Calculated properties

## K₃Fe₂S₄ [P1, no. 1]
r2SCAN meta-GGA results
theoretical density: 2.47 g/cm^3
decomposition energy ΔE_d (compound minus competing phases): 52 meV atom⁻¹
crystal binding energy relative to isolated atoms: 3.71 eV/atom

## Pt₂HfIn [P6₃/mmc, no. 194]
r2SCAN meta-GGA results
magnetic moment per atom: 0.0 Bohr magnetons per atom

## Sc₂Ir₂In [P4/mbm, no. 127]
r2SCAN meta-GGA results
theoretical density: 10.66 g/cm^3
decomposition energy ΔE_d (compound minus competing phases): 135 meV atom⁻¹
crystal binding energy relative to isolated atoms: 5.72 eV/atom
electronic DOS g(E_F): 0.89 per eV per atom

## YAuSn [P6₃mc, no. 186]
r2SCAN+rVV10 results
theoretical density: 9.66 g/cm^3
crystal binding energy relative to isolated atoms: 4.80 eV/atom
electronic DOS g(E_F): 0.121 per eV per atom

## SrGd2Se4 [Fd-3m]
r2SCAN meta-GGA results
theoretical smallest direct band-gap energy E_g,dir: 2.65 eV

## NiRuTaTe₂ [P2₁, no. 4]
r2SCAN+rVV10 results
magnetic moment per atom: 0.0 Bohr magnetons per atom

## Ba₂LaSc₂NbO₉ [P-3m1, no. 164]
HSE06 hybrid DFT results
theoretical VBM–CBM gap: 4.4 eV

## Ba₂MnUO₆ [Fm-3m, no. 225]
r2SCAN+U results
maximum local magnetic moment: 4.16 μB
saturation magnetisation μ_0M_s: 0.38 T
min(E_non-FM) − E_FM: 2 meV per magnetic atom

## cubic perovskite EuMoO₃
DFT (PBE) results
theoretical density: 7.73 g/cm^3
crystal binding energy relative to isolated atoms: 5.86 eV/atom
electronic DOS g(E_F): 0.59 per eV per atom

## Bi₃Ga₂Te₃Br₉ [Cm, no. 8]
r2SCAN+D4 results
average volume per atom: 36 Å³/atom

## cubic double perovskite Ba₂ScOsO₆
DFT (PBE) results
theoretical VBM–CBM gap: 0.0 eV

## Na₃SbO₄ [P2/c, no. 13]
r2SCAN meta-GGA results
theoretical density: 4.36 g/cm^3
decomposition energy ΔE_d (compound minus competing phases): -101 meV atom⁻¹
crystal binding energy relative to isolated atoms: 3.97 eV/atom